Simulation summary

formula & symmetry & system & functional & remark & result \\
\hline
AgCu & P4/mmm & - & EAM (force field) & doubtful: it relaxed to a cell whose proportions differ from the given one's by over 8%; without LO-TO splitting & top optical phonon 209 cm-1 \\
W2ReS6 & P-6m2, #187 & - & HSE06+D3(BJ) & doubtful: it includes the strain energy of another functional's geometry & energy of formation -0.78 eV/atom \\
pyrolusite (manganese dioxide) & - & +0.75% biaxial strain in the (001) plane & MACE-MPA-0 (machine-learned potential) & - & energy relative to the unstrained cell 0.870 meV/atom; mean in-plane stress, positive in tension 1.869 GPa \\
KNp$_2$Te$_6$ & #71 & +2% biaxial strain in the (001) plane & HSE06 & - & calculated band gap 0.00 eV \\
Mg$_2$Cd$_2$TeSe$_3$ & #42 & - & HSE06 & - & volume 29.2 Å³/atom \\
Mg$_2$SiGeP$_2$As$_2$ & #5 & C2 order with 67% unlike pairs & PBEsol & - & volume 22.6 Å³/atom \\
BaRu$_2$SbP & #107 & - & PET-OMAD-S (machine-learned potential) & - & lowest optical phonon at the zone centre (negative if imaginary) 83.93 cm⁻¹ \\
Pb$_3$MnBi$_2$O$_9$ & #164 & - & TM & - & density of states within about 0.4 eV of the Fermi level 0.091 states/eV per atom; spin polarisation near the Fermi level 6.25 %; largest spin moment on one atom 2.851 μB \\
C$_9$H$_8$BrNO$_2$ & #2 & at 8 GPa & r2SCAN+D4 & - & hole mass (harmonic mean over directions) 0.726 m_e \\
Ga2BN3 & Imm2 & - & PBEsol & - & hole mass (harmonic mean over directions) 0.486 m_e \\
Sr2ScNbO6 & P4/mbm & - & vdW-DF2 & doubtful & hole mass (harmonic mean over directions) 1.076 m_e \\
C$_8$H$_{26}$Al$_2$N$_4$ & #2 & - & LDA & - & calculated smallest direct gap 3.514 eV \\
Lu$_9$Al$_3$O$_2$ & #164 & - & PBEsol & - & energy of formation -1.01 eV/atom \\
NaHf$_2$Cl$_6$ & #162 & - & PBEsol+SOC & - & density of states within about 0.2 eV of the Fermi level 0.821 states/eV per atom \\
Ni$_5$BiIn$_9$ & #157 & - & PBEsol & - & lowest optical phonon at the zone centre (negative if imaginary) 33.74 cm⁻¹ \\
SrAgO$_2$ & #123 & - & SevenNet-l3i5 (machine-learned potential) & - & shear modulus (Hill average) 41.56 GPa; Young's modulus (Hill average) 107.0 GPa; elastic constant C11 221.7 GPa; elastic constant C12 79.11 GPa; elastic constant C13 21.71 GPa; elastic constant C33 122.5 GPa \\
C13H16Ru & P212121 & at 2 GPa & HISS & doubtful & hole mass (harmonic mean over directions) 7.207 m_e \\
Fe$_2$Co$_7$Pt$_3$ & #8 & -1% biaxial strain in the (001) plane & PBEsol & - & density of states within about 0.4 eV of the Fermi level 1.049 states/eV per atom; spin polarisation near the Fermi level -45.32 %; largest spin moment on one atom 2.710 μB; energy relative to the unstrained cell 3.251 meV/atom; mean in-plane stress, positive in tension -4.507 GPa \\
Pd$_3$Mn$_7$ & #12 & on the lattice of Pd3Ni7 & r2SCAN & - & net moment 2.63 μB/atom \\
V$_5$OsSi$_2$ & #115 & - & r2SCAN-L & doubtful: it includes the strain energy of another functional's geometry & energy of formation -0.54 eV/atom \\
Mg$_4$Pd$_3$Cu & #65 & - & HSE12s & doubtful: it includes the strain energy of another functional's geometry & energy relative to the I4/mmm order 0.601 meV/atom \\
Li$_{10}$SiP$_2$Se$_{12}$ & #105 & - & r2SCAN & - & volume 22.5 Å³/atom \\
ScPt2Ge & Cmcm & - & r2SCAN & - & lattice constant a 3.639 Å; lattice constant b 10.30 Å; lattice constant c 7.105 Å; density 12.67 g/cm³; mean distance to the nearest neighbour 2.599 Å \\
LaPd$_4$Al & #65 & - & LDA & - & density of states within about 0.2 eV of the Fermi level 0.313 states/eV per atom \\